Cs$_{2}$OsOCl$_{5}$ (space group I4mm) by r²SCAN+rVV10 -> electron density of states mass 12 m_e, effective density of conduction states at 300 K 1.1e+21 per cm³, distance to the next conduction band of its spin 1.11 eV, hole mass 9.0 m_e, hole density of states mass 7.9 m_e, effective density of valence states at 300 K 5.6e+20 per cm³
MnHC2O3 (space group P21/c) by DFT-r2SCAN -> electron density of states mass 11 m_e, effective density of conduction states at 300 K 8.6e+20 per cm³, distance to the next conduction band of its spin 0.00 eV, hole mass 3.9 m_e, hole density of states mass 7.1 m_e, effective density of valence states at 300 K 4.8e+20 per cm³
Ba$_{2}$NiIrO$_{6}$ (space group Fm-3m) by r²SCAN+U -> electron density of states mass 4.8 m_e, effective density of conduction states at 300 K 2.6e+20 per cm³, distance to the next conduction band of its spin 0.00 eV, hole mass 6.8 m_e, hole density of states mass 9.1 m_e, effective density of valence states at 300 K 6.9e+20 per cm³
CsIn$_{3}$Br$_{8}$ (space group P-3m1) by r²SCAN+rVV10 -> electron density of states mass 0.51 m_e, effective density of conduction states at 300 K 9.2e+18 per cm³, distance to the next conduction band 1.26 eV, hole mass 3.5 m_e, hole density of states mass 4.6 m_e, effective density of valence states at 300 K 2.4e+20 per cm³
Ba$_{14}$Sn$_{3}$As$_{12}$ (space group R3) by r²SCAN+rVV10 -> electron density of states mass 7.1 m_e, effective density of conduction states at 300 K 4.8e+20 per cm³, distance to the next conduction band 0.04 eV, hole mass 13 m_e, hole density of states mass 9.8 m_e, effective density of valence states at 300 K 7.7e+20 per cm³
RaCoO$_{2}$Cl (space group Cmcm) by r²SCAN+U -> electron density of states mass 4.7 m_e, effective density of conduction states at 300 K 2.6e+20 per cm³, distance to the next conduction band of its spin 0.44 eV, hole mass 6.1 m_e, hole density of states mass 10 m_e, effective density of valence states at 300 K 8.1e+20 per cm³
stannous sulfide (space group P4/m) by r²SCAN+rVV10 -> electron density of states mass 1.3 m_e, effective density of conduction states at 300 K 3.9e+19 per cm³, distance to the next conduction band 0.62 eV, hole mass 2.1 m_e, hole density of states mass 3.2 m_e, effective density of valence states at 300 K 1.4e+20 per cm³; vs measured: SnS (orthorhombic, Pnma): hole mass 0.95 m_e (density-of-states)
Li$_{3}$AgPu$_{2}$Se$_{6}$ (space group C2/m) by DFT-r2SCAN -> electron density of states mass 10 m_e, effective density of conduction states at 300 K 8.5e+20 per cm³, distance to the next conduction band of its spin 0.00 eV, hole mass 1.7 m_e, hole density of states mass 2.6 m_e, effective density of valence states at 300 K 1e+20 per cm³